Y3Cu4Al7 (C2/m) by r²SCAN → unscreened free-electron (Drude) plasma energy 3.51 eV, minimum unscreened plasma energy over polarizations 3.17 eV, energy of the lowest plasmon mode 14.60 eV, plasmonic FOM (−Re ε/Im ε) at 633 nm 0.24, total solar absorptance of an opaque surface 40 %, luminous transmittance of a 10 nm thick film 26 %
Zr2IrAl (P21/m) by r²SCAN → unscreened free-electron (Drude) plasma energy 2.94 eV, minimum unscreened plasma energy over polarizations 2.45 eV, energy of the lowest plasmon mode 16.84 eV, total solar absorptance of an opaque surface 46 %, luminous transmittance of a 10 nm thick film 24 %, spectral width of the indefinite-permittivity range 0.00 eV